Simulation summary

## gaseous InH3(NMe3)⁺, doublet, in loosely held pieces, cation of: trihydrido(trimethylamine)indium
ωB97X-D3(BJ) results
d_min(In–H): 1.684 Å
R_In–N: 2.246 Å

## N at O's lattice site in an m-HfO2(010) stack between TiN(001) electrodes, excess O 3.7 nm⁻², 3-fold Hf-coordinated site in m-HfO2, 10.0 Å from the electrode's outermost plane at interface 1, 9.4×10¹³ cm⁻²
LAK results
remark: one site in one model; not checked against measurements
formation energy with EF at the electrode Fermi level, relative to N2 and O2 molecules: 4.15 eV

## Br⁻ production by DEA to gas-phase ZrCl2Br2 with ZrCl2Br as the neutral fragment
B2GP-PLYP-D3(BJ)//ωB97X-D3(BJ) results
remark: not checked against measurements
Eth (thermochemical, 0 K): 1.08 eV

## cubic AlOs (space group Pm-3m, #221), randomly placed Al vacancies, defect-to-lattice-site ratio 6.1:100, corresponding to 12% of the aluminum positions
DFT-PBEsol results
DOS at EF: 0.70 states/(eV atom)

## gas-phase dipolar dissociation e⁻ + Al(SH) → Al⁺ + SH⁻ + e⁻
B2GP-PLYP-D3(BJ)//ωB97X-D3(BJ) results
remark: not checked against measurements
Eth (thermochemical, 0 K): 7.56 eV

## thermal ALD of NiAl on Al/Ni-terminated NiAl(110) from NiCp(NO), then Al(CH3)2Cl, then H2, doses: 10 Pa for 2 s then 100 Pa for 10 s then 100 Pa for 10 s, with 5 s purges
a mean-field microkinetic model on RPBE//rev-vdW-DF2 (worse than guessing on published processes) results
remark: this model missed its lab check; the model has no sink for the precursor's carbon, so any that stays limits growth; saturation is unsure, as dense layers rebuild the surface; no growth of NiAl, with solid Al2O3 favoured; that may be false, as this functional puts deposition too far uphill; not yet steady
net Al loading per cycle at T = 200 °C: 0.0066 atoms/nm²
net Ni loading per cycle at T = 200 °C: 0.00 atoms/nm²
net Al loading per cycle at T = 400 °C: 0.056 atoms/nm²
net Ni loading per cycle at T = 400 °C: 0.038 atoms/nm²

## atomic Zn adsorbed on Rh(111)
rev-vdW-DF2 results
remark: this method missed its lab check on binding energies
harmonic free energy of adsorption at 10 Pa and 200 °C: -0.72 eV
harmonic free energy of adsorption at 10 Pa and 300 °C: -0.52 eV
harmonic free energy of adsorption at 10 Pa and 400 °C: -0.32 eV

## gaseous GaF(CH3)2
RPBE//r2SCAN+rVV10 results
remark: only r2SCAN+rVV10 has a lab check's verdict
dimerisation energy per dimer formed, with bound dimers negative: -1.07 eV

## gas-phase reaction TiF3 → TiF2 + F
r2SCAN+rVV10//PBE0-D3(BJ) results
heat of reaction, ΔH, at 298 K: 626.5 kJ mol⁻¹

## Au substituting for Si at the Σ5 (001) twist grain boundary in diamond-cubic Si, q = 0, 1 solute atom per 1.48 nm²
hybrid DFT (HSE06) results
remark: not checked against measurements
energy change on moving the solute from a substitutional site in bulk Si to the most stable segregation site: -1.09 eV

## Mg/Si co-substituted wurtzite AlN with cation-site fractions of 8.33% Mg and 8.33% Si, no applied stress, one SQS realization with cell contents Al40Mg4Si4N48
DFT (r2SCAN) results
remark: the same calculation in HSE06 missed its lab check
calculated bandgap energy (counting any defect levels): 4.2 eV

## monoclinic ZnGaInO4 (space group P2/m, #10), vacant Zn site adjacent to a H interstitial (Va_{Zn}–H_{i}), Ga and Zn ordered in rows, charge -1, Cs symmetry, local vibrational mode: the highest of 3, mainly a stretch of O-H
DFT (r2SCAN) results
ω_harm: 3530 cm^-1
harmonic frequency with the defect's H replaced by D: 2570 cm^-1
¹⁸O-labelled mode wavenumber in the harmonic approximation (label replacing one ¹⁶O at 0.98 Å from the H of the defect): 3518 cm^-1

## AgCl(NH3)(g) dissociating to AgCl(g) and NH3(g)
r2SCAN-D4//ωB97X-D3(BJ) results
remark: not checked against measurements
BDE(0 K): 1.36 eV

## F segregant at the Ti-terminated Mo(110)/TiN(111) coincidence interface, solute coverage 1 atom per 0.98 nm², 14:13 coincidence cell, 0.8° rotation, TiN strained 0.2% and -2.7%
RPBE results
remark: the same calculation in r2SCAN missed its lab check; an idealized interface, with no sites tried inside the TiN
solute-induced change in the work of separation per solute atom in the Rice-Wang model, solute on the Mo side after fracture (negative = embrittling): -2.53 eV

## an O vacancy in a stack of amorphous HfO2 between W(110) electrodes with 6.2 more O per nm², 5.7 Å from the electrode's outer plane at interface 1, in the amorphous HfO2, at a site bonded to 4 Hf, 8.8×10¹³ per cm²
LAK results
remark: one site in one model; includes another atom's leaving its site; includes a wider rearrangement of the stack; not checked against measurements
defect formation energy, EF set by the metal electrode, μ from the total energy of the O2 molecule: 5.01 eV
energy to transfer this site's O into an inner interstitial site of the electrode (negative if energetically favourable): 5.50 eV
energy to move O from this site to the nearer interface (negative if favorable): 1.13 eV

## monoclinic HfO2(010) between Mo(110) electrodes, model's only Mo atom bonded to ten Mo and one Hf in the electrode in a stack
PBEsol on r2SCAN geometries results
remark: atoms' shifts narrowly missed their lab check; one small model of the interface
Mo 3d XPS chemical shift in the initial-state picture, measured from the mean line position inside the electrode: -0.20 eV